According to transition-state theory on HSE06-D3(BJ)//r2SCAN+rVV10, trichloro(cyclopentadienyl)hafnium adsorbed on a full inhibitor layer of bis(dimethylamino)dimethylsilane (bound by SiMe2(NMe2)2 + H* → SiC4H12N* + C2H7N; 2.1 per nm²), less one molecule per cell, on amorphous SiO2 surface bearing 4.1 OH groups per nm² (1.45 nm² surface unit cell) (remark: not checked against measurements; one patch of a glass that a learned potential made; the reference layer relaxed to a lower form; the slab has a lower form; with estimated vibrations) has a Arrhenius activation energy of molecular desorption (250 °C) of 0.74 eV, a log10 of the rate constant of molecular desorption in s⁻¹ (150 °C) of 9.0, a log10 of the rate constant of molecular desorption in s⁻¹ (250 °C) of 10.7 and a log10 of the rate constant of molecular desorption in s⁻¹ (350 °C) of 11.8.

According to transition-state theory on optB88-vdW//r2SCAN+rVV10, Co(CO)3(NO) adsorbed on amorphous Si3N4 with 4.3×10¹⁴ cm⁻² NH2 and 4.3×10¹⁴ cm⁻² NH (1.16 nm² surface unit cell) (remark: not checked against measurements; one patch of a glass that a learned potential made; the reference surface relaxed to a lower form; the slab has a lower form) has a Arrhenius activation energy of molecular desorption (250 °C) of 0.50 eV, a log10 of the rate constant of molecular desorption in s⁻¹ (150 °C) of 10.9, a log10 of the rate constant of molecular desorption in s⁻¹ (250 °C) of 12.0 and a log10 of the rate constant of molecular desorption in s⁻¹ (350 °C) of 12.8.

At the transition-state theory on rev-vdW-DF2//r2SCAN+rVV10 level, tetrakis(ethylmethylamido)hafnium adsorbed on a full inhibitor layer of pyridine (bound by pyridine → pyridine*; 2.5 per nm²), less one molecule per cell, on bare Ru(0001) slab (1.57 nm² surface unit cell) (remark: not checked against measurements; with estimated vibrations) shows a Arrhenius activation energy of molecular desorption (250 °C) of 0.99 eV, a log10 of the rate constant of molecular desorption in s⁻¹ (150 °C) of 8.6, a log10 of the rate constant of molecular desorption in s⁻¹ (250 °C) of 10.9 and a log10 of the rate constant of molecular desorption in s⁻¹ (350 °C) of 12.4.

According to transition-state theory on rev-vdW-DF2//r2SCAN+rVV10, HfI4 adsorbed on amorphous Al2O3 surface bearing 7.2 OH groups per nm² (1.11 nm² surface unit cell) (remark: not checked against measurements; includes a surface proton's move; one patch of a glass that a learned potential made; the slab has a lower form) has a Arrhenius activation energy of molecular desorption (250 °C) of 1.84 eV, a log10 of the rate constant of molecular desorption in s⁻¹ (150 °C) of -3.1, a log10 of the rate constant of molecular desorption in s⁻¹ (250 °C) of 1.1, a log10 of the rate constant of molecular desorption in s⁻¹ (350 °C) of 3.9 and a log10 of the rate constant of molecular desorption in s⁻¹ (450 °C) of 5.9.

At the transition-state theory on r2SCAN+rVV10 level, tricarbonyl(2,3-dimethylbutadiene)ruthenium adsorbed on a full inhibitor layer of bis(dimethylamino)dimethylsilane (bound by SiMe2(NMe2)2 → SiC4H12N* + C2H6N*; 1.1 per nm²) on pristine TiN(100) (1.78 nm² surface unit cell) (remark: not checked against measurements; with estimated vibrations) shows a Arrhenius activation energy of molecular desorption (250 °C) of 1.08 eV, a log10 of the prefactor of molecular desorption in s⁻¹ (250 °C) of 20.4, a log10 of the rate constant of molecular desorption in s⁻¹ (150 °C) of 7.5, a log10 of the rate constant of molecular desorption in s⁻¹ (250 °C) of 10.0 and a log10 of the rate constant of molecular desorption in s⁻¹ (350 °C) of 11.7.

According to transition-state theory on rev-vdW-DF2//r2SCAN+rVV10, HfI4 adsorbed on a full inhibitor layer of acetylacetone (enol) (bound by Hacac → C5H7O2* + ½ H2; 2.7 per nm²), less one molecule per cell, on bare W(110) slab (1.48 nm² surface unit cell) (remark: not checked against measurements; with estimated vibrations) has a Arrhenius activation energy of molecular desorption (250 °C) of 3.16 eV, a log10 of the rate constant of molecular desorption in s⁻¹ (150 °C) of -18.8, a log10 of the rate constant of molecular desorption in s⁻¹ (250 °C) of -11.6 and a log10 of the rate constant of molecular desorption in s⁻¹ (350 °C) of -6.7.